Simulation summary

crystal, symmetry, case, method, remark, ionization energy [eV]
tungsten dichloride dioxide, "Cc, No. 9", "2D form, 3 monolayers", HSE12s, -, 9.13
barium tin telluride BaSn₂Te₃, "P1̄, No. 2", "(010) surface, 14.0 Å thick layer", HSE12s, -, 5.60
rubidium potassium niobium oxide RbK₂NbO₄, "I4̄2m, No. 121", "(100) surface, 8.9 Å thick layer", PBEsol, -, 5.14
rubidium telluride Rb₂Te₅, "C2/m, No. 12", "(110) surface, 6.7 Å thick layer", HSE06, -, 4.14
Mo₂SSeTe₂, "Cm, No. 8", "2D form, 2 monolayers", LDA, doubtful, 5.36
Ga₄AlN₃P₂ (100), "C2, No. 5", 15.4 Å thick layer, HSE06, -, 5.83
TiSn₄S₅Se₅, "Cm, No. 8", "2D form, 2 monolayers", HSE03, doubtful, 6.34
radium gallium bromide RaGa₂Br₆, -, "neutral Ra-site vacancy (V_{Ra}) in a sheet, 36-atom supercell", HSE06, -, 6.42
Ga₄Te₂SeS, -, 2D form, HSEsol, -, 6.04
K₅H₃F₂ (110), "C2/m, No. 12", 14.6 Å thick layer, vdW-DF2, -, 3.96
GdSI, -, "P atom occupying a S lattice site (P_{S}) in a sheet, 1 in every 12 substituted", r2SCAN, -, 6.64
barium iridium aluminum oxide BaIrAlO₆, "P312, No. 149", "(112̄0) surface, 5.1 Å thick layer", TM, -, 5.92